First-principles data

r2SCAN+rVV10 run on Cs4Sn2Te7 (C2/c, No. 15) finished: atomic volume = 45.6 Å³ per atom